First-principles data

Compound, Space group, Functional, Remark, Energy of mixing from Pb2Sn2SSe3 and Pb2Sn2STe3 in the R-3m structure [meV/atom]
Pb4Sn4S2TeSe5, "Pm, no. 6", DFT-HSE06, doubtful: it includes the strain energy of another functional's geometry, -1.719